Simulation summary

alpha-quartz GeO2 (space group P3121), Mg on Ge's site, charge +1, spin 3/2, about C2 symmetry, nucleus: Ge with 4 O at 1.73 to 1.75 Å, 4.03 Å from the atom with the most spin, mean of 2 alike
functional: PBEsol on HSE06 geometries
remark: a lower, rearranged state exists; the ground state is unsure
⁷³Ge quadrupolar coupling constant: 10.7 MHz
Voronoi spin population of the atom: -0.004 electrons